Simulation summary

With HSE06, we obtain for orthorhombic SeSr2Te5 in #35 a mean distance from Se to its nearest neighbour of 2.587 Å.